Calculated properties

Compound & Symmetry & System & Theory & Result \\
\hline
LaYIr2AlGa2 & Cm & 1 + 1 superlattice & r2SCAN meta-GGA & E_f -0.83 eV per atom \\
Hf2AgN & P6_3/mmc, no. 194 & - & OFR2 & density of states N(E) averaged over approximately E_F ± 0.4 eV 0.479 states/eV per atom \\